DFT results

amorphous InGaZnO4, In atom (bonded to 5 O at 2.05 to 2.24 Å), defect-free, quenched sample 1 / r²SCAN (remark: such values missed their lab check, which had only other elements; a learned potential made the glass) / quadrupole coupling C_Q of ¹¹⁵In: 251 MHz / field-gradient asymmetry η: 0.85